Computed values

MS-B86bl run on BiSb11Te12 in P-3m1, no. 164, middle pair finished: calculated gap between filled and empty levels = 0.000 eV